Simulation summary

PbTi3O7 (P21/m) by DFT (r2SCAN) → magnetization M 0.00 μB/atom
FeGeAsO6 (P-31c, No. 163) by hybrid DFT (HSE06) → magnetization M 0.00 μB/atom
barium cobalt orthosilicate (P63, No. 173) by DFT (r2SCAN) (remark: the magnetic order is undecided) → magnetization M 0.00 μB/atom
Ba6MgHf(BO3)6 (R-3, No. 148) by DFT (r2SCAN) → magnetization M 0.00 μB/atom
Pt2Si3 (P63/mmc, No. 194) by DFT (r2SCAN) → magnetization M 0.00 μB/atom
In2SnO5 (Cmcm) by hybrid DFT (HSE06) → magnetization M 0.00 μB/atom
Ba15SrSn8Te24 (P1, No. 1) by HSEsol → magnetization M 0.00 μB/atom
TaCoIr (P63/mmc, No. 194) by DFT (r2SCAN) → magnetization M 0.00 μB/atom
Pd4PbSnBi2 (Cm, No. 8) by r2SCAN+rVV10 → magnetization M 0.00 μB/atom
Mn2Ge3O8 (C2/m, No. 12) by hybrid DFT (HSE06) → magnetization M 0.00 μB/atom
Ho2Te5 (Cmcm, No. 63) by r2SCAN+D4 (remark: 4f moments left out) → magnetization M 0.00 μB/atom
Sc2SnTe4 (C2/m, No. 12) by DFT (r2SCAN) → magnetization M 0.00 μB/atom
Nb36RhSi23 (Pmm2) by DFT (r2SCAN) → magnetization M 0.00 μB/atom
ZrSnO3 (Pbam, No. 55) by hybrid DFT (HSE06) → magnetization M 0.00 μB/atom
α-dilanthanum trisulfide by HSE06+D3 → magnetization M 0.00 μB/atom
calcium fluosilicate (R-3, No. 148) by hybrid DFT (HSE06) → magnetization M 0.00 μB/atom